Calculated properties

| compound | space group | case | method | remark | result | experiment |
|---|---|---|---|---|---|---|
| Mg4SiGeO8 | P3m1 | - | LDA | - | direction-averaged optical dielectric constant 2.982; polarization-averaged long-wavelength refractive index 1.727; birefringence n<sub>∥</sub> − n<sub>⊥</sub> relative to the optic axis 0.044 | - |
| InAl<sub>2</sub>N<sub>3</sub> | P3m1 | (10-10) in-plane biaxial strain of +1.5% | r2SCAN | doubtful | direction-averaged optical dielectric constant 5.228; polarization-averaged long-wavelength refractive index 2.287 | - |
| LaLuY2O6 | Pm | - | r2SCAN | - | direction-averaged optical dielectric constant 4.242; polarization-averaged long-wavelength refractive index 2.060 | - |
| Ba<sub>2</sub>LaAsO<sub>6</sub> | Fm-3m | - | PBEsol | - | direction-averaged optical dielectric constant 4.571; polarization-averaged long-wavelength refractive index 2.138; birefringence n<sub>∥</sub> − n<sub>⊥</sub> relative to the optic axis 0.000 | - |
| Na<sub>4</sub>Zr<sub>2</sub>Se<sub>3</sub>S<sub>3</sub> | Cm | - | PBEsol | doubtful | direction-averaged optical dielectric constant 6.904; polarization-averaged long-wavelength refractive index 2.628 | - |
| CsRb<sub>2</sub>InBr<sub>4</sub> | P2/m | uniaxial strain ε = +2.4% along [010] | PBEsol | - | direction-averaged optical dielectric constant 3.158; polarization-averaged long-wavelength refractive index 1.777 | - |
| Ba<sub>3</sub>SrHf<sub>2</sub>Se<sub>6</sub>S<sub>2</sub> | C2 | - | PBEsol | - | direction-averaged optical dielectric constant 5.552; polarization-averaged long-wavelength refractive index 2.356 | - |
| KAlO<sub>2</sub> (potassium metaaluminate) | I-42d | - | r2SCAN | - | direction-averaged optical dielectric constant 2.582; polarization-averaged long-wavelength refractive index 1.607; birefringence n<sub>∥</sub> − n<sub>⊥</sub> relative to the optic axis -0.005 | KAlO2 (cubic, Fd-3m): refractive index = 1.603 (single crystal, at 589 nm) |
| BeCd3Se2Te2 | Fmm2 | - | PBEsol | doubtful | direction-averaged optical dielectric constant 8.208; polarization-averaged long-wavelength refractive index 2.865 | - |
| Fr<sub>2</sub>Ag<sub>5</sub>AuS<sub>4</sub> | C2/m | - | r2SCAN | - | direction-averaged optical dielectric constant 4.432; polarization-averaged long-wavelength refractive index 2.105 | - |
| ordered Mg<sub>0.4</sub>Cd<sub>0.6</sub>Te | I-4m2 | uniaxial strain ∥ [100]: +2.4%, transverse dimensions constant | PBEsol | doubtful | direction-averaged optical dielectric constant 7.352; polarization-averaged long-wavelength refractive index 2.712 | - |
| YAgOSe | R-3m | - | PBEsol | doubtful | direction-averaged optical dielectric constant 7.364; polarization-averaged long-wavelength refractive index 2.714 | - |